Calculated properties

rhombohedral Be3Cd2Zn2Te7 (R3m, no. 160) was studied in r2SCAN (remark: without LO-TO splitting), where its highest zone-center phonon frequency equals 479 cm⁻¹.